Computed values

According to DFT-PBEsol, a neutral missing N atom (site 1 of 2) in HfTi3C2N2 (space group Pmm2) (32-atom simulation cell) has a density of states within about 0.4 eV of the Fermi energy of 0.290 states/eV per atom.